Calculated properties

[PBEsol] Na2SiTeO6 in R3 (remark: doubtful): orientationally averaged effective hole mass (harmonic average) = 5.386 m₀
[LDA] magnesium titanium nitride (MgTiN2) in Pmmn, no. 59: orientationally averaged effective hole mass (harmonic average) = 0.467 m₀
[r2SCAN+D3(BJ)-ATM] LaLu3Se4F4 in Imm2, no. 44: orientationally averaged effective hole mass (harmonic average) = 0.567 m₀
[SCAN+rVV10] ordered MgS0.4Te0.6 in I-4m2, no. 119 (remark: doubtful): orientationally averaged effective hole mass (harmonic average) = 0.599 m₀
[PBEsol] Al4GaNPAs3 in Cm (remark: doubtful): orientationally averaged effective hole mass (harmonic average) = 0.430 m₀
[r2SCAN] In3Ga2As4P in R3m, no. 160 (remark: doubtful: the gap is so narrow that the bands may be inverted): orientationally averaged effective hole mass (harmonic average) = 0.060 m₀
[GLLB-SC] BaMg2SbBi in P3m1, no. 156: orientationally averaged effective hole mass (harmonic average) = 0.232 m₀
[HSE06] BaBiAsO6 in P312, no. 149 (remark: doubtful): orientationally averaged effective hole mass (harmonic average) = 3.321 m₀